Simulation summary

| formula | symmetry | method | result |
|---|---|---|---|
| RbCu2IBr2 | No. 11 | r2SCAN+rVV10 | Cu quadrupolar coupling constant CQ (absolute value) 11.2 MHz; highest pure quadrupole resonance frequency of copper 6.07 MHz; principal component of the electric field gradient at the iodine site 28.3 ×10²¹ V/m²; quadrupole asymmetry parameter for iodine 0.42; I quadrupolar coupling constant CQ (absolute value) 472 MHz; highest pure quadrupole resonance frequency of iodine 137 MHz |
| ordered Rb0.5K0.5TlI2 | No. 10 | r2SCAN+rVV10 | K quadrupolar coupling constant CQ (absolute value) 0.283 MHz; highest pure quadrupole resonance frequency of potassium 0.151 MHz |
| CsZn2(BO3)Cl2 | No. 155 | r²SCAN | Cl quadrupolar coupling constant CQ (absolute value) 19.5 MHz; highest pure quadrupole resonance frequency of chlorine 9.76 MHz |
| CsGaHfCl6 | P-31c | r2SCAN+rVV10 | Ga quadrupolar coupling constant CQ (absolute value) 4.15 MHz; highest pure quadrupole resonance frequency of gallium 2.07 MHz; principal component of the electric field gradient at the hafnium site -0.29 ×10²¹ V/m²; quadrupole asymmetry parameter for hafnium 0.00; Hf quadrupolar coupling constant CQ (absolute value) 24.0 MHz; highest pure quadrupole resonance frequency of hafnium 5.13 MHz |
| LaMg2Ni2 | No. 12 | r²SCAN | Mg quadrupolar coupling constant CQ (absolute value) 8.58 MHz; highest pure quadrupole resonance frequency of magnesium 2.56 MHz; principal component of the electric field gradient at the nickel site 4.16 ×10²¹ V/m²; quadrupole asymmetry parameter for nickel 0.15; Ni quadrupolar coupling constant CQ (absolute value) 16.3 MHz; highest pure quadrupole resonance frequency of nickel 8.17 MHz |
| KMoSbO5 | No. 14 | r²SCAN | Mo quadrupolar coupling constant CQ (absolute value) 1.41 MHz; highest pure quadrupole resonance frequency of molybdenum 0.387 MHz; principal component of the electric field gradient at the antimony site -38.7 ×10²¹ V/m²; quadrupole asymmetry parameter for antimony 0.58; Sb quadrupolar coupling constant CQ (absolute value) 508 MHz; highest pure quadrupole resonance frequency of antimony 144 MHz |
| C4H2N5NaO | No. 14 | r2SCAN+rVV10 | O quadrupolar coupling constant CQ (absolute value) 8.13 MHz; highest pure quadrupole resonance frequency of oxygen 2.22 MHz |
| KCaAcCl6 | No. 163 | r2SCAN+rVV10 | Cl quadrupolar coupling constant CQ (absolute value) 5.58 MHz; highest pure quadrupole resonance frequency of chlorine 2.81 MHz |
| Sc2NbZn | No. 123 | r²SCAN | Nb quadrupolar coupling constant CQ (absolute value) 15.5 MHz; highest pure quadrupole resonance frequency of niobium 2.58 MHz; principal component of the electric field gradient at the zinc site -0.94 ×10²¹ V/m²; quadrupole asymmetry parameter for zinc 0.00; Zn quadrupolar coupling constant CQ (absolute value) 2.77 MHz; highest pure quadrupole resonance frequency of zinc 0.831 MHz |
| Ta2VRh9 | No. 123 | r²SCAN | V quadrupolar coupling constant CQ (absolute value) 0.229 MHz; highest pure quadrupole resonance frequency of vanadium 0.049 MHz |
| Ba2SrPoO6 | R-3 | r²SCAN | O quadrupolar coupling constant CQ (absolute value) 6.47 MHz; highest pure quadrupole resonance frequency of oxygen 1.94 MHz |
| Ca2CrVO6 | No. 14 | r2SCAN+U | Cr quadrupolar coupling constant CQ (absolute value) 1.05 MHz; highest pure quadrupole resonance frequency of chromium 0.532 MHz; principal component of the electric field gradient at the vanadium site -0.71 ×10²¹ V/m²; quadrupole asymmetry parameter for vanadium 0.31; V quadrupolar coupling constant CQ (absolute value) 0.889 MHz; highest pure quadrupole resonance frequency of vanadium 0.189 MHz |
| Co(C2H8N2)(C2O4) | No. 2 | r2SCAN+rVV10 | Co quadrupolar coupling constant CQ (absolute value) 100 MHz; highest pure quadrupole resonance frequency of cobalt 19.5 MHz |
| CuHg2NiF8 | No. 2 | r2SCAN+U | Ni quadrupolar coupling constant CQ (absolute value) 16.9 MHz; highest pure quadrupole resonance frequency of nickel 9.58 MHz |
| C26H20B2Cl2N4O4 | No. 2 | r2SCAN+rVV10 | Cl quadrupolar coupling constant CQ (absolute value) 66.5 MHz; highest pure quadrupole resonance frequency of chlorine 33.3 MHz |
| BaAlSiH | No. 156 | r²SCAN | Al quadrupolar coupling constant CQ (absolute value) 4.56 MHz; highest pure quadrupole resonance frequency of aluminum 1.37 MHz; principal component of the electric field gradient at the silicon site -1.67 ×10²¹ V/m²; quadrupole asymmetry parameter for silicon 0.00; principal component of the electric field gradient at the hydrogen site 0.50 ×10²¹ V/m²; quadrupole asymmetry parameter for hydrogen 0.00 |